Within DFT (r2SCAN), an O atom (bonded to 2 In and 2 Zn at 1.95 to 2.28 Å) in low-density a-InGaZnO4 (ρ = 5.53 g/cm³) (defect-free quenched configuration #8) (remark: such values missed their lab check; a learned potential made the glass) is found to have a ¹⁷O QCC (C_Q) of 2.93 MHz and an asymmetry parameter of the nuclear quadrupole interaction of 0.54.
gaseous C3F6 (name: hexafluoropropene) was studied in binary-encounter-Bethe (BEB) theory on Hartree-Fock orbitals with an ωB97M-V threshold (remark: not checked against measurements), where its electron ionization (EI) cross-section peak energy equals 122 eV.
Within DFT (r2SCAN), an O atom (bonded to 1 In, 1 Ga and 2 Zn; 2.99 Å from the defect) at an O vacancy holding two H (charge 0; as two H on metals; the missing O was bonded to 2 In and 2 Zn; nearest metals Zn at 2.0 Å, In at 2.1 Å, In at 2.2 Å, Zn at 2.5 Å and Zn at 3.4 Å) in a-InGaZnO (In:Ga:Zn = 2:1:1) (remark: not checked against measurements; a learned potential made the glass; with the core hole its sign may differ) is found to have an initial-state O 1s core-level binding energy shift relative to the O average in the defect-free film of -0.05 eV and a ΔEB(O 1s, initial state) with respect to the same site in the defect-free cell of 0.13 eV.
Ni(iPr-amd)2 adsorbed on Al/Ni-terminated NiAl(110) precovered with 0.6 iPr-amd per nm² (1.64 nm² cell, iPr-amd: N,N'-diisopropylacetamidinate) was studied in optB88-vdW//rev-vdW-DF2 (remark: the same calculation in rev-vdW-DF2 missed its lab check on clean surfaces), where its binding energy to the surface (negative if bound) equals -1.50 eV.